First-principles data

crystal	symmetry	system	functional	calculated smallest direct gap [eV]
Cl6InLi2Na	R3	-2.4% biaxial (10-10) strain at constant perpendicular cell length	GW (G0W0 from HSE06)	6.881
BiIn2Pt4SbTi4	I-4	+4.5% axial strain along [110] at fixed cross-section	DD-r2SCANH+SOC	0.911
ordered Mg0.125Zn0.875O	P3m1	-3% (0001) biaxial strain	HSE	2.786
Cd2MgSeTe2	Cm	under an applied pressure of 8 GPa	GW (G0W0 from r2SCAN)	2.665